| compound | space group | case | theory | remark | result | experiment |
|---|---|---|---|---|---|---|
| GaSBr | Pmn21 | sheet, 2 layers | HISS+SOC | - | theoretical E_g 3.99 eV | - |
| Ag2 Au3 Sn2(001) surface | C2/m, #12 | 12.7 Å film | r2SCAN | - | D(E) averaged from about 0.2 eV below to about 0.2 eV above E_F 0.274 states/eV per atom | - |
| In1 Na1 Se2 | R-3m, #166 | Pb_In, 1 in 7 | LDA | doubtful | M_tot per cell 0.005 μ_B; highest spin magnetic moment among all atomic sites 0.001 μ_B | - |
| Hf2ZrN2 | R3m | O substituting for N (site 1 of 2), 1 in 14 | HSE06 | - | D(E) averaged from about 0.4 eV below to about 0.4 eV above E_F 0.416 states/eV per atom | - |
| Ti3C2As | P63/mmc | neutral C vacancy, 48-atom cell, from the pure elements | HSE06 | doubtful: it includes the strain energy of another functional's geometry | E_f 2.29 eV | - |
| Br4 Ca1 Rb2 | C2/m, #12 | - | PBEsol | without LO-TO splitting | ω_max(Γ) 203 cm-1 | - |
| Al2 As4 Ba2 Sr1 | C2/m, #12 | - | GAM | doubtful: it includes the strain energy of another functional's geometry | ΔH_f -0.40 eV per atom | - |
| Ag1 Al1 Y1 | P-6m2, #187 | Y_Ag (q = 0), 36-atom cell, from the pure elements | r2SCAN | - | E_f 1.65 eV | - |
| Sc1 Zr8(001) surface | I4/mmm, #139 | 6.6 Å film | r2SCAN | - | specific surface energy 1.48 J/m^2 | - |
| Ag1 Hg4 Pd4 | I4/mmm, #139 | - | OFR2 | doubtful: it includes the strain energy of another functional's geometry | energy relative to the composition-weighted average of Hg4Ag5 and Hg4Pd5 in their I4/mmm forms -17.73 meV/atom | - |
| In4BSb5 | Cm | neutral Sb vacancy (next to 1 B), 30-atom cell, from the pure elements | PBEsol | - | E_f 1.89 eV | - |
| c-Zr3N4 | - | Li_Zr, 1 in 12 | PBEsol | doubtful | M_tot per cell 0.149 μ_B; highest spin magnetic moment among all atomic sites 0.011 μ_B | - |
| Al8 Cu4 Zr1 | C2/m, #12 | Zn_Al (12-fold site), 1 in 16 | PBEsol | - | substitution energy -0.26 eV | - |
| Cs2CuAuBr6 | I4/mmm | (100) surface, 11.3 Å film | PBEsol | - | specific surface energy 0.12 J/m^2 | - |
| Ga1 Ir1 La1 Y1 | - | (010) slab, about 10 Å thick (on the ordered crystal's own axes), with Sn for the outermost Ga | PBEsol | - | theoretical E_g 0.00 eV | - |
| Ca2MgMoO6 | Fm-3m | - | HSE06 | - | K_0 152 GPa | - |
| TaPtSi | F-43m | - | HSE06 | - | theoretical E_g 0.00 eV | - |
| Hf4 S1 Se7 | Pm, #6 | - | HSE06+D3(BJ) | - | theoretical largest energy gap near the Fermi level 1.143 eV; theoretical energy separation between the highest filled and lowest empty states 1.143 eV | - |
| Te1 Zn1 | P6422, #181 | Be_Zn, 1 in 12 | r2SCAN | - | theoretical largest energy gap near the Fermi level 1.102 eV; theoretical energy separation between the highest filled and lowest empty states 1.102 eV | undoped Te1 Zn1 (zinc blende, F-43m): band gap = 2.25 eV |
| Ba1 F6 Si1(110) surface | Fm-3m, #225 | 6.0 Å film | PET-MAD-S 1.6 (machine-learned potential) | - | specific surface energy 0.48 J/m^2 | - |
| Ca1 F5 Zn1 | C2/c, #15 | Al_Zn, 1 in 4 | r2SCAN | - | D(E) averaged from about 0.4 eV below to about 0.4 eV above E_F 0.544 states/eV per atom | - |
| MgAg8Sn2 | C2/m | (110) surface, 7.9 Å film | HSE06 | - | theoretical E_g 0.00 eV | - |
| ZrV2Te6 | - | P substituting for Te (next to 2 V and 1 Zr) in a sheet, 1 in 18 | r2SCAN+D3(BJ)-ATM | doubtful | electron spin polarization in an energy window around E_F 50.24 %; M_tot per cell 7.106 μ_B | - |
| hexagonal Ni3N(11-20) surface | - | 9.1 Å film | HSE06 | - | E_vac − E_F 4.58 eV | - |